Calculated properties

compound	case	functional	remark	electronic reaction energy [eV]	reaction free energy with each gas at 1 bar (200 °C) [eV]	reaction free energy with each gas at 1 bar (300 °C) [eV]	reaction free energy with each gas at 1 bar (400 °C) [eV]
reaction Ru(cymene)(tmm)(g) + 4 CH3CH(CH3)OH(g) → Ru(s) + 4 CH3C(CH3)O(g) + 7 C2H4(g)	cymene: p-cymene, tmm: trimethylenemethane	r2SCAN+rVV10//rev-vdW-DF2	this method missed its lab check, putting depositions too far uphill	5.67	-0.15	-1.22	-2.27